First-principles data

Formula & Space group & Method & Inverse range of the screening [Å⁻¹] \\
\hline
BeCu$_2$SiTe$_4$ & I$\bar{4}$ & a fit to the RPA's screening (on r2SCAN's bands) & 1.21 \\
ordered Sn$_{0.25}$Ge$_{0.5}$Si$_{0.25}$ & I$\bar{4}$2d & a fit to the RPA's screening (on r2SCAN's bands) & 1.18 \\
cubic AlF$_6$K$_2$Li & - & a fit to the RPA's screening (on r2SCAN's bands) & 1.54 \\
ordered Sr$_{0.5}$Ca$_{0.5}$O$_2$ & C2 & a fit to the RPA's screening (on r2SCAN's bands) & 1.43 \\
O$_5$Sc$_2$Zr & Cmcm & a fit to the RPA's screening (on r2SCAN's bands) & 1.38 \\
InLa$_3$S$_6$ & R$\bar{3}$ & a fit to the RPA's screening (on r2SCAN's bands) & 1.23 \\
ordered Mg$_{0.25}$Hg$_{0.25}$Cd$_{0.5}$S & I$\bar{4}$2m & a fit to the RPA's screening (on r2SCAN's bands) & 1.21 \\
rhombohedral Al$_4$C$_3$ & - & a fit to the RPA's screening (on r2SCAN's bands) & 1.33 \\
CuZn2AlTe4 & I-42m & a fit to the RPA's screening (on r2SCAN's bands) & 1.17 \\
Hg$_2$SiTe$_4$ & I$\bar{4}$ & a fit to the RPA's screening (on r2SCAN's bands) & 1.16 \\
AlB$_4$BiGa$_2$O$_{12}$ & C2 & a fit to the RPA's screening (on r2SCAN's bands) & 1.45 \\
Lu$_2$O$_7$Pb$_2$ & Fd$\bar{3}$m & a fit to the RPA's screening (on r2SCAN's bands) & 1.39 \\
Bi$_3$O$_7$Sb & Cmcm & a fit to the RPA's screening (on r2SCAN's bands) & 1.33 \\
AuInTe$_2$ & C2/c & a fit to the RPA's screening (on r2SCAN's bands) & 1.18 \\
S$_4$Tl$_3$V & I$\bar{4}$3m & a fit to the RPA's screening (on r2SCAN's bands) & 1.19 \\
Pb4Zr3TiO12 & I4mm & a fit to the RPA's screening (on r2SCAN's bands) & 1.36 \\